Simulation summary

a-InGaZnO4 obtained at a quenching rate of 3 K ps⁻¹, O atom (bonded to 2 In, 1 Ga and 1 Zn; 3.12 Å from the defect) at an O vacancy holding one H (charge +1; as H on metal; the missing O was bonded to 2 In and 1 Ga; nearest metals Ga at 1.9 Å, In at 2.0 Å, In at 2.4 Å, Ga at 3.3 Å and Zn at 3.4 Å) / LAK on r²SCAN geometries (remark: such values missed their lab check; a learned potential made the glass) / ¹⁷O quadrupole coupling C_Q (eQV_zz/h): 2.00 MHz